DFT results

| crystal | space group | case | functional | remark | result |
|---|---|---|---|---|---|
| Hf | #194 | cleavage fracture on (0001) planes, cleaved between atomic layers spaced 2.52 Å apart | r2SCAN | r2SCAN probably overstates the clean faces' magnetism | rigid separation energy (at a rigid opening of 1.4 Å) 2.387 J/m²; rigid separation energy (at a rigid opening of 1.9 Å) 3.109 J/m²; rigid separation energy (at a rigid opening of 2.6 Å) 3.663 J/m²; rigid separation energy (at a rigid opening of 3.6 Å) 3.974 J/m²; rigid separation energy (rigidly separated, far apart) 4.050 J/m² |
| Au | #225 | decohesion at a (111) layer of nickel atoms substituting for gold, 3.39 Ni atoms/nm² (1 per 4 primitive surface cells), charge-neutral supercell, cleaved between atomic layers 2.38 Å apart | r2SCAN | - | rigid separation energy (rigidly separated, far apart) 2.140 J/m² |
| CuPd | Pm-3m | cleavage on the (110) plane, cut between atomic planes 2.11 Å apart, with Cu and Pd outermost on both sides | r2SCAN | - | rigid separation energy (at a rigid opening of 0.15 Å) 0.111 J/m²; rigid separation energy (at a rigid opening of 0.3 Å) 0.371 J/m²; rigid separation energy (at a rigid opening of 0.45 Å) 0.700 J/m²; rigid separation energy (at a rigid opening of 0.5 Å) 0.816 J/m²; rigid separation energy (at a rigid opening of 0.6 Å) 1.047 J/m²; rigid separation energy (at a rigid opening of 0.8 Å) 1.491 J/m² |
| Cu3Pt | #221 | cleavage fracture on (111) planes, L12, cleavage-plane spacing 2.13 Å, symmetric Cu/Pt mixed termination | r2SCAN | - | rigid separation energy (at a rigid opening of 1.4 Å) 2.447 J/m²; rigid separation energy (at a rigid opening of 1.9 Å) 2.840 J/m²; rigid separation energy (at a rigid opening of 2.6 Å) 3.092 J/m²; rigid separation energy (at a rigid opening of 3.6 Å) 3.200 J/m²; rigid separation energy (rigidly separated, far apart) 3.228 J/m² |
| Mo | Im-3m | cleavage through a sheet of Mn on Mo sites in the (100) plane, 2.52 Mn per nm² or 1 per 4 primitive cells of the plane, neutral cell, cut between atomic planes 1.58 Å apart | r2SCAN | r2SCAN probably overstates the clean faces' magnetism | rigid separation energy (at a rigid opening of 0.25 Å) 0.407 J/m²; rigid separation energy (at a rigid opening of 0.45 Å) 1.085 J/m²; rigid separation energy (at a rigid opening of 0.65 Å) 1.877 J/m²; rigid separation energy (at a rigid opening of 0.9 Å) 2.853 J/m²; rigid separation energy (at a rigid opening of 1.4 Å) 4.423 J/m²; rigid separation energy (at a rigid opening of 2.2 Å) 5.884 J/m² |
| Cu | Fm-3m | cleavage through a sheet of In on Cu sites in the (111) plane, 18.09 In per nm² or 1 per primitive cell of the plane, neutral cell, cut between atomic planes 2.06 Å apart | r2SCAN | - | rigid separation energy (at a rigid opening of 0.25 Å) 0.101 J/m²; rigid separation energy (at a rigid opening of 0.38 Å) 0.193 J/m²; rigid separation energy (at a rigid opening of 0.45 Å) 0.244 J/m²; rigid separation energy (at a rigid opening of 0.65 Å) 0.378 J/m²; rigid separation energy (at a rigid opening of 0.9 Å) 0.522 J/m²; rigid separation energy (at a rigid opening of 1.4 Å) 0.742 J/m² |
| Rh | #225 | decohesion at a (111) layer of niobium atoms substituting for rhodium, 4.0 Nb atoms/nm² (1 per 4 primitive surface cells), charge-neutral supercell, cleaved between atomic layers 2.19 Å apart | r2SCAN | r2SCAN probably overstates the clean faces' magnetism | rigid separation energy (at a rigid opening of 0.25 Å) 0.442 J/m²; rigid separation energy (at a rigid opening of 0.45 Å) 1.104 J/m²; rigid separation energy (at a rigid opening of 0.49 Å) 1.245 J/m²; rigid separation energy (at a rigid opening of 0.65 Å) 1.800 J/m²; rigid separation energy (at a rigid opening of 0.9 Å) 2.580 J/m²; rigid separation energy (at a rigid opening of 1.4 Å) 3.690 J/m² |
| C | Fd-3m | cleavage through a sheet of interstitial H in the (111) plane, 9.12 H per nm² or 1 per 2 primitive cells of the plane, neutral cell, cut between atomic planes 1.54 Å apart | r2SCAN | the guests' form in the crystal is probably only metastable | rigid separation energy (at a rigid opening of 0.25 Å) 0.610 J/m²; rigid separation energy (at a rigid opening of 0.4 Å) 1.213 J/m²; rigid separation energy (at a rigid opening of 0.45 Å) 1.418 J/m²; rigid separation energy (at a rigid opening of 0.65 Å) 2.212 J/m²; rigid separation energy (at a rigid opening of 0.9 Å) 3.035 J/m²; rigid separation energy (at a rigid opening of 1.4 Å) 3.725 J/m² |
| GaN | #186 | cleavage fracture along a (10-10) sheet of Li_i defects, wurtzite phase, Li areal density 1.51 nm⁻², i.e. 1 per 4 in-plane primitive cells, no net charge, cleavage between atomic layers separated by 1.84 Å, mixed Ga/N termination on each side | r2SCAN | - | rigid separation energy (at a rigid opening of 0.25 Å) 0.457 J/m²; rigid separation energy (at a rigid opening of 0.45 Å) 1.098 J/m²; rigid separation energy (at a rigid opening of 0.65 Å) 1.747 J/m²; rigid separation energy (at a rigid opening of 0.9 Å) 2.446 J/m²; rigid separation energy (at a rigid opening of 1.4 Å) 3.346 J/m²; rigid separation energy (at a rigid opening of 2.2 Å) 3.918 J/m² |
| Ni3Si | #221 | cleavage fracture on (111) planes, L12, cleavage-plane spacing 2.00 Å, symmetric Ni/Si mixed termination | r2SCAN | r2SCAN probably overstates the clean faces' magnetism | rigid separation energy (at a rigid opening of 0.15 Å) 0.175 J/m²; rigid separation energy (at a rigid opening of 0.3 Å) 0.574 J/m²; rigid separation energy (at a rigid opening of 0.45 Å) 1.056 J/m²; rigid separation energy (at a rigid opening of 0.6 Å) 1.541 J/m²; rigid separation energy (at a rigid opening of 0.8 Å) 2.127 J/m²; rigid separation energy (at a rigid opening of 1.05 Å) 2.719 J/m² |
| MoSi2 | #139 | decohesion at a (001) layer of indium atoms substituting for silicon, C11b structure, In sheet of 2.44 nm⁻² or 1 per 4 primitive surface cells, uncharged cell, fracture plane between atomic layers spaced 1.33 Å, Si outermost on each face | r2SCAN | - | rigid separation energy (at a rigid opening of 0.25 Å) 0.325 J/m²; rigid separation energy (at a rigid opening of 0.45 Å) 0.850 J/m²; rigid separation energy (at a rigid opening of 0.61 Å) 1.323 J/m²; rigid separation energy (at a rigid opening of 0.65 Å) 1.442 J/m²; rigid separation energy (at a rigid opening of 0.9 Å) 2.162 J/m²; rigid separation energy (at a rigid opening of 1.4 Å) 3.265 J/m² |
| InN | #186 | cleavage fracture on (10-10) planes, wurtzite-type, cleavage plane between layers spaced 2.05 Å apart, exposing indium and nitrogen on each face | r2SCAN | - | rigid separation energy (at a rigid opening of 1.4 Å) 2.609 J/m²; rigid separation energy (at a rigid opening of 1.9 Å) 3.018 J/m²; rigid separation energy (at a rigid opening of 2.6 Å) 3.271 J/m²; rigid separation energy (at a rigid opening of 3.6 Å) 3.382 J/m²; rigid separation energy (rigidly separated, far apart) 3.421 J/m² |
| ZrS2 | #164 | cleavage fracture on (10-10) planes, 1T, interplanar spacing at the cut 1.06 Å, S outermost on both halves | r2SCAN+rVV10 | - | rigid separation energy (at a rigid opening of 0.15 Å) 0.068 J/m²; rigid separation energy (at a rigid opening of 0.3 Å) 0.229 J/m²; rigid separation energy (at a rigid opening of 0.45 Å) 0.435 J/m²; rigid separation energy (at a rigid opening of 0.53 Å) 0.552 J/m²; rigid separation energy (at a rigid opening of 0.6 Å) 0.654 J/m²; rigid separation energy (at a rigid opening of 0.8 Å) 0.932 J/m² |